{"compound": "gas-phase EI fragmentation ZrF4(CO) + e⁻ → [ZrF3(CO)]⁺ + F + 2e⁻", "method": "r2SCAN-D4//ωB97X-D3(BJ)", "remark": "not checked against measurements", "thermodynamic energy threshold E_thr at 0 K [eV]": 13.59}
{"compound": "reaction of [Y(HO2)2(H2O)5]⁺ with HO2⁻ in water yielding dissolved [Y(HO2)3(H2O)3] plus 2 H2O", "system": "ligand, in any protonation state: peroxide", "method": "ωB97M-V/SMD//B3LYP-D4 with no outer waters", "remark": "this method missed its lab check; the method's mean absolute error on like measurements is 8.1 log units", "log10 of the association constant at 25 °C": 12.3, "ΔG°_rxn(25 °C) [kJ/mol]": -70.5}
{"compound": "the reaction Rh(acac)(CO)2* → Rh(acac)(CO)* + CO* on Rh(211)", "system": "acac: acetylacetonate", "method": "r2SCAN+rVV10//rev-vdW-DF2", "remark": "the same calculation in rev-vdW-DF2 missed its lab check; the slab's lower magnetic state isn't used", "forward activation barrier from the adsorbed reactant [eV]": 0.13, "transition-state energy referenced to the vapor-phase reactant [eV]": -4.64}
{"compound": "amorphous Al2O3 with 7.2 OH groups/nm²", "system": "C atom (in C12H33HfN4; bonded to 3 H and C; 3.8 Å above the adsorbate-free surface's top heavy atom; one of 3 alike) of reacted Hf(NEtMe)4 (turned into C12H33HfN4 (with H from the slab, on O)), coverage 0.45 per nm²", "method": "HSE06 ΔSCF on r2SCAN+rVV10 geometries", "remark": "not checked against measurements; one small patch, and a learned potential made the glass; the surface is metastable, as it has a lower form; other products may be lower", "BE(C 1s) − BE(C 1s of C bonded to 3 H and one C in Hf(NEtMe)4 gas) [eV]": 0.00}
{"compound": "near-interface O vacancy in Al2O3/Al0.25Ga0.75N(0001)", "system": "0.8 Å into the amorphous Al2O3 from interface 1, the Ga face, (0001), of Al0.25Ga0.75N against Al2O3, total charge 0, reaction: the O vacancy + H2 → 2 H on its cations", "method": "RPBE", "remark": "one path at one site in one model; an end point may not be fully relaxed; more than one step, with one saddle converged; not checked against measurements", "forward barrier height [eV]": 0.66}
{"compound": "amorphous InGaZnO4 cooled from the melt at 270 K/ps", "system": "Ga atom (with a share of the trapped electrons; neighbours O at 1.87, 1.93 and 2.06 Å; nearest metal In at 2.85 Å; 1.55 Å from the defect) at an O vacancy (charge 0; the missing O was bonded to 2 In, 1 Ga and 1 Zn; nearest metals Ga at 1.5 Å, Zn at 2.2 Å, In at 2.3 Å, In at 2.8 Å and Ga at 3.3 Å)", "method": "r2SCAN ΔSCF", "remark": "not checked against measurements; a learned potential made the glass", "gallium 2p core-level binding energy minus its mean value in the film without defects [eV]": -0.58}
{"compound": "the reaction Mo(PF2)(PF3)2* → Mo(PF2)(PF3)* + PF3* on Mo(110)", "method": "rev-vdW-DF2", "remark": "this method puts whole depositions too far uphill", "ΔE_rxn (species adsorbed separately) [eV]": -0.74}
{"compound": "amorphous In-Ga-O with In:Ga = 1:5", "system": "O atom (bonded to 3 Ga; 3.17 Å from the defect) at interstitial H (charge +1; as a hydroxyl; nearest metals In at 2.4 Å, Ga at 2.5 Å, In at 2.6 Å, Ga at 3.0 Å and Ga at 3.4 Å)", "method": "HSE06 on r2SCAN geometries", "remark": "such values missed their lab check; a learned potential made the glass", "¹⁷O C_Q [MHz]": 6.30}
{"compound": "MeCpH adsorbed on Al/Sc-terminated Al3Sc(111)", "system": "MeCpH: 1-methylcyclopentadiene", "method": "RPBE//rev-vdW-DF2", "remark": "the same calculation in rev-vdW-DF2 missed its lab check", "binding energy to the surface (negative if bound) [eV]": -0.01, "formation energy referenced to gas-phase CH4 and H2 [eV]": 7.12}
{"compound": "otherwise clean Al0.25Ga0.75N(10-10) surface", "system": "reaction NH3(g) + CH3* → NH2* + CH4(g) (exchange with a surface group; the molecule's H atom bonds to the surface group's C atom, and the rest of the molecule stays on the surface) at a surface Ga atom, a neighbouring N bears H, 1.29 nm² cell", "method": "ωB97M-V//r2SCAN+rVV10", "remark": "not checked against measurements; a higher saddle may lie on the way; one random arrangement of the alloy; the barrier may be largely the molecule's release from another site; the saddle covers only a later part of the step", "barrier height referenced to the adsorbed state [eV]": 1.66, "transition-state energy relative to the separated reactants [eV]": 0.00, "reverse activation energy from the adsorbed products [eV]": 0.74}
{"compound": "gas-phase EI fragmentation TaF3Cl2 + e⁻ → [TaF2Cl2]⁺ + F + 2e⁻", "method": "B2GP-PLYP-D3(BJ)//ωB97X-D3(BJ)", "remark": "not checked against measurements", "thermodynamic energy threshold E_thr at 0 K [eV]": 13.05}
{"compound": "H-terminated Ge(110)", "system": "reaction PH3(g) + H* → PH2* + H2(g) (exchange with a surface group; the two bonds swap partners) at a surface Ge atom, 1.36 nm² cell", "method": "transition-state theory on ωB97M-V//r2SCAN+rVV10", "remark": "not checked against measurements", "log10(rate/s⁻¹) per free site from the gas at 1 Torr, 300 °C": -17.8, "log10(rate/s⁻¹) per free site from the gas at 1 Torr, 400 °C": -14.7, "log10(rate/s⁻¹) per free site from the gas at 1 Torr, 500 °C": -12.3, "log k (base 10, s⁻¹) referenced to the adsorbed state, T = 300 °C": -10.4}
{"compound": "freestanding (-111)-oriented monoclinic ZrO2 (P21/c) thin film with a thickness of 2 cation layers", "system": "with 4 × (O replaced by 2 F) on each face per 44 Å² cell", "method": "one-shot HSE06 on r2SCAN+rVV10 orbitals and geometries", "remark": "this method missed its lab check; it may have no barrier to the lower form; only metastable; the k-mesh can miss a band edge", "E_vac − E_VBM(bulk) on the side with the higher vacuum level [eV]": 10.51, "ionisation potential from the bulk valence band maximum at the lower-vacuum-level face [eV]": 10.45}
{"compound": "HCl/hydroxylated In2O3(111) (bixbyite, 1.1 HCl per nm² adsorbed on a surface with 3.4 bridging OH per nm²)", "system": "1.78 nm² cell", "method": "r2SCAN+rVV10", "remark": "a rebuilt layer, which a real surface needn't reach", "valence band edge of the top half of the slab, referenced to the vacuum level [eV]": -6.53, "vacuum-referenced CBM projected on the upper half of the slab [eV]": -4.64}
{"compound": "SiBr3Cl* → SiBr2Cl* + Br* on C49 TiSi2(021) (Si-terminated, a < c < b setting)", "method": "RPBE//rev-vdW-DF2", "remark": "DFT didn't follow the whole path", "transition-state energy referenced to the vapor-phase reactant [eV]": 1.11}
{"compound": "gaseous CF4", "system": "10 Pa in 100 Pa of N2", "method": "unimolecular rate theory on CCSD(T)//PBE0-D3(BJ)", "remark": "the same calculation in ωB97M-V missed its lab check on main-group rates", "log10 of the upper-bound overall first-order rate of one-step unimolecular decomposition in s⁻¹ at 100 °C": -59.0, "log10 of the upper-bound overall first-order rate of one-step unimolecular decomposition in s⁻¹ at 200 °C": -43.3, "log10 of the upper-bound overall first-order rate of one-step unimolecular decomposition in s⁻¹ at 300 °C": -33.1, "log10 of the upper-bound overall first-order rate of one-step unimolecular decomposition in s⁻¹ at 400 °C": -26.1}